Computed values

formula, system, functional, remark, initial-state Ga 1s binding-energy shift (relative to its element's mean in the defect-free film) [eV], initial-state Ga 1s binding-energy shift (relative to the same atom without the defect) [eV]
a-GaZnO (Ga:Zn = 5:1), "Ga atom (bonded to 4 O; 2.55 Å from the defect) at an O vacancy holding one H (charge +1; as H on metal; the missing O was bonded to 3 Ga; nearest metals Ga at 1.7 Å, Ga at 2.7 Å, Ga at 2.8 Å, Ga at 3.1 Å and Ga at 3.4 Å)", r²SCAN, "not checked against measurements; a learned potential made the glass; without the cell's charged background, about 0.2 eV higher per unit of positive charge; with the core hole its sign may differ", -0.26, -0.03